r2SCAN+rVV10 predicts that one HF molecule in BSG (Si30B8O72, B:Si = 4:15) (static geometry at the minimum-energy site of one simulation cell, centre 2.53 Å from the closest atom of the guest-free glass, closest contact H···O = 1.62 Å) (remark: the glass is a bond-switching model) has a highest harmonic frequency of the guest (host atoms fixed) of 3350 cm^-1, a 2nd highest harmonic frequency of the guest (host atoms fixed) of 820 cm^-1, a rigid-host harmonic frequency ω of guest mode 3 (in descending order of frequency) of 720 cm^-1, a 4th highest harmonic eigenfrequency of the guest with the glass immobilised of 230 cm^-1, a 5th highest harmonic eigenfrequency of the guest with the glass immobilised of 130 cm^-1 and a 6th highest harmonic eigenfrequency of the guest with the glass immobilised of 90 cm^-1.

r2SCAN+rVV10 predicts that one Kr atom in low-k organosilicate glass (SiCOH) with a 1:1 CH3:Si ratio (Si22C22O33H66 supercell) (transition state at a single cell's bottleneck: centre to nearest atom of the empty glass 1.68 Å, shortest guest–glass separation Kr···H 2.71 Å) (remark: the glass is a bond-switching model; the gas only turns or shifts at the saddle; the top is approximate, as no saddle converged) has a highest harmonic frequency of the guest (host atoms fixed) of 90 cm^-1 and a 2nd highest harmonic frequency of the guest (host atoms fixed) of 70 cm^-1.

r2SCAN+rVV10 predicts that one CO2 molecule in amorphous GeSe2 (at one cell's lowest site, centred 3.15 Å from the nearest atom of the undisturbed glass, closest contact C to Se 3.34 Å, at rest) (remark: a learned potential made the glass) has a 7th highest harmonic eigenfrequency of the guest with the glass immobilised of 60 cm^-1 and a 8th highest harmonic eigenfrequency of the guest with the glass immobilised of 60 cm^-1.

r2SCAN+rVV10 predicts that one Ne atom in TiSi2O6 (amorphous) (at one cell's bottleneck, in a ring of 1 Ti, 7 Si and 8 O atoms, centred 1.75 Å from the nearest atom of the undisturbed glass, closest contact Ne to O 2.46 Å, at the transition state) (remark: a learned potential made the glass) has a highest harmonic frequency of the guest (host atoms fixed) of 240 cm^-1 and a 2nd highest harmonic frequency of the guest (host atoms fixed) of 180 cm^-1.

r2SCAN+rVV10 gives one He atom in LaAlO3 (amorphous) (static geometry at the minimum-energy site of one simulation cell, centre 2.5 Å from the closest atom of the guest-free glass, closest contact He···O = 2.53 Å) (remark: a learned potential made the glass) a highest harmonic frequency of the guest (host atoms fixed) of 350 cm^-1, a 2nd highest harmonic frequency of the guest (host atoms fixed) of 300 cm^-1 and a rigid-host harmonic frequency ω of guest mode 3 (in descending order of frequency) of 250 cm^-1.

r2SCAN+rVV10 gives one H2O molecule in amorphous Na2Si2O5 (at one cell's lowest site, centred 1.88 Å from the nearest atom of the undisturbed glass, closest contact H to O 1.55 Å, at rest) (remark: a learned potential made the glass; bonds of the glass change; for the intact gas, which may also react with the glass) a 7th highest harmonic eigenfrequency of the guest with the glass immobilised of 370 cm^-1, a 8th highest harmonic eigenfrequency of the guest with the glass immobilised of 250 cm^-1 and a 9th highest harmonic eigenfrequency of the guest with the glass immobilised of 170 cm^-1.

r2SCAN+rVV10 gives one NO molecule in As2Se3 (amorphous) (static geometry at the minimum-energy site of one simulation cell, centre 2.9 Å from the closest atom of the guest-free glass, closest contact N···Se = 2.86 Å) (remark: a learned potential made the glass; the search can miss sites where the gas takes an electron or reacts) a highest harmonic frequency of the guest (host atoms fixed) of 1820 cm^-1, a 2nd highest harmonic frequency of the guest (host atoms fixed) of 200 cm^-1, a rigid-host harmonic frequency ω of guest mode 3 (in descending order of frequency) of 110 cm^-1, a 4th highest harmonic eigenfrequency of the guest with the glass immobilised of 100 cm^-1, a 5th highest harmonic eigenfrequency of the guest with the glass immobilised of 80 cm^-1 and a 6th highest harmonic eigenfrequency of the guest with the glass immobilised of 60 cm^-1.

r2SCAN+rVV10 predicts that one He atom in MgAl2O4 (amorphous) (at one cell's bottleneck, in a ring of 3 Al, 1 Mg and 4 O atoms, centred 1.67 Å from the nearest atom of the undisturbed glass, closest contact He to Al 2.06 Å, at the transition state) (remark: a learned potential made the glass) has a highest harmonic frequency of the guest (host atoms fixed) of 780 cm^-1 and a 2nd highest harmonic frequency of the guest (host atoms fixed) of 400 cm^-1.